First-principles data

When NaMg<sub>2</sub>(SeO<sub>3</sub>)<sub>2</sub>(OH) [Pnma] is calculated with r²SCAN, the m<sub>e</sub>* is 2.00 m0.
When Cu<sub>3</sub>SbS<sub>3</sub> [P2<sub>1</sub>2<sub>1</sub>2<sub>1</sub>] is calculated with r²SCAN, the m<sub>e</sub>* is 0.82 m0.
We ran r²SCAN on TlCu2TaS4 [Ama2] and found that its m<sub>e</sub>* is 1.30 m0.
When CsCdPuSe<sub>3</sub> [Cmcm] is calculated with r2SCAN+rVV10, the m<sub>e</sub>* is 4.30 m0.
We ran r²SCAN on Gd3MnAlS7 (gadolinium manganese aluminum sulfide) [P63] and found that its m<sub>e</sub>* is 5.90 m0.
We ran r²SCAN on Sr<sub>2</sub>AcTaN<sub>4</sub> [Pmn2<sub>1</sub>] and found that its m<sub>e</sub>* is 0.50 m0.
When AgCuCdGeSe<sub>4</sub> [I-4] is calculated with r2SCAN+rVV10, the m<sub>e</sub>* is 0.05 m0.
We ran r2SCAN+rVV10 on C<sub>5</sub>H<sub>10</sub>CuO<sub>6</sub> [P2<sub>1</sub>] and found that its m<sub>e</sub>* is 6.90 m0.